Computed values

Crystal & Space group & System & Theory & Result \\
\hline
ordered AlP$_{0.4}$Sb$_{0.4}$As$_{0.2}$ & P1, triclinic & - & PET-MAD-S 1.6 (machine-learned potential) & bulk modulus 64 GPa \\
Ga$_7$P$_3$As$_3$Sb & R3m, rhombohedral & +2.4% uniaxial strain along [0001] & MACE-MPA-0 (machine-learned potential) & average volume per atom 23 Å3/atom \\